KxNa1−xTaO3 (x = 0.5)/CaHfO3 heterojunction grown on SrTiO3(001); a dielectric-dependent hybrid with spin–orbit coupling (remark: this method failed a lab check: barrier for electrons); conduction band offset (CaHfO3 relative to K0.5Na0.5TaO3): 2.653 eV